Simulation summary

Within LAK on r2SCAN geometries, an O atom (bonded to 1 In, 1 Ga and 2 Zn; 3.82 Å from the defect) at an O vacancy (charge 0; the missing O was bonded to 2 In and 1 Zn; nearest metals Zn at 1.7 Å, In at 1.9 Å, In at 2.4 Å, Zn at 2.9 Å and Zn at 3.1 Å) in amorphous InGaZnO4 (cooled at 270 K/ps) (remark: such values missed their lab check; a learned potential made the glass) is found to have a ¹⁷O QCC (C_Q) of 3.12 MHz.